Computed values

Formula; Symmetry; Theory; Color coordinate L*; Colour parameter a*; b* (CIELAB color); CIELAB chroma C*
YMg2Ge; P4/mmm; DFT (r2SCAN); 80; -3; -2; 4
Sc₂TaIr₅B₂; P4/mbm; DFT (r2SCAN); 77; 0.00; 1; 1
MgPd₁₅Bi₄; P4/mmm; DFT (r2SCAN); 85; 0.00; 1; 1
Ca5Ir19P12; P-62m; DFT (r2SCAN); 74; -3; 2; 3
SrLaPt₂Ge₄; Amm2; DFT (r2SCAN); 73; 1; 0.00; 1
Mg₃PdCu₂; P4/mmm; DFT (r2SCAN); 90; -4; 7; 8
beta-brass (CuZn); -; DFT (r2SCAN); 93; -1; 48; 48
Ba₂Pt₄Zn₃Ga; P4̄m2; DFT (r2SCAN); 80; 4; 12; 13
Yb₂Pd₂In; P4/mbm; DFT (r2SCAN); 84; -3; 12; 12
ScZr; Cmcm; DFT (r2SCAN); 82; -2; 1; 3
PaRuAsH; P4/nmm; DFT (r2SCAN); 74; 1; -5; 6
Ca₃Ni₄Ge₄; I4̄3m; DFT (r2SCAN); 76; 3; 8; 8
CaCuP; P6₃/mmc; DFT (r2SCAN); 75; 1; 0.00; 1
Hf₂Fe₃Ru; P6₃/mmc; DFT (r2SCAN); 81; 1; 2; 3
protactinium (Pa); I4/mmm; DFT (r2SCAN); 89; 0.00; 7; 7
Mg₄Al₃; P6/mmm; DFT (r2SCAN); 95; -1; 3; 3